Simulation summary

IrBe3 (I4/mmm, No. 139) | GGA-PBEsol | heat of formation: -0.45 eV/atom
Cu2CrCl5 (Cm, No. 8) | GGA-PBE | heat of formation: -0.78 eV/atom
Na2MnIrO6 (C2/m, No. 12) | r2SCAN+U | heat of formation: -1.45 eV/atom
Ba4Co2S4I5 (I4/m) | r2SCAN+rVV10 | heat of formation: -1.70 eV/atom
NaAgTe (P4/nmm, No. 129) | HSEsol | heat of formation: -0.66 eV/atom
LiMoNF5 (P-1, No. 2) | r²SCAN | heat of formation: -2.48 eV/atom
RbLiPt (P63/mmc, No. 194) | r²SCAN | heat of formation: -0.11 eV/atom
Ho5In3 (P4/mbm) | r²SCAN | heat of formation: -0.47 eV/atom
TiPdAl (P-62m) | r²SCAN | heat of formation: -0.68 eV/atom
Cr(BF4)F (C2/c, No. 15) | r2SCAN+rVV10 | heat of formation: -2.92 eV/atom
AgTiF6 (P-1, No. 2) | r²SCAN | heat of formation: -2.77 eV/atom
LiAuI3Br (Pc), no spin | r2SCAN+rVV10 | heat of formation: -0.56 eV/atom
LiPtIn2 (Fm-3m, No. 225) | GGA-PBE | heat of formation: -0.50 eV/atom
K2Si4S9 (P1, No. 1) | r²SCAN | heat of formation: -0.93 eV/atom
LiMnGe (F-43m, No. 216) | GGA-PBE | heat of formation: 0.04 eV/atom
Li3Ga3(BO3)4 (I-43d, No. 220) | r²SCAN | heat of formation: -2.37 eV/atom
Hg11Te9 (P3m1) | r²SCAN | heat of formation: -0.16 eV/atom
CaB2O4-I | HSE | heat of formation: -2.81 eV/atom [experiment: formation enthalpy = -2031 kJ/mol (298 K)]
vacancy-ordered double perovskite Cs2TiBr6 | r2SCAN+rVV10 | heat of formation: -1.77 eV/atom [experiment: formation enthalpy = -1553 kJ/mol]
Rb2Hg3Te4 (P42/mcm, No. 132) | r2SCAN+rVV10 | heat of formation: -0.54 eV/atom
K2AgF6 (I4/mmm, No. 139) | r2SCAN+rVV10 | heat of formation: -2.03 eV/atom
TiGeBr6 (P31m, No. 157) | HSE06+D3 | heat of formation: -0.94 eV/atom
Ba2NiRuO6 (Fm-3m, No. 225) | r²SCAN | heat of formation: -1.99 eV/atom
Mg2Co5BeB2 (P4/mbm, No. 127) | r²SCAN | heat of formation: -0.12 eV/atom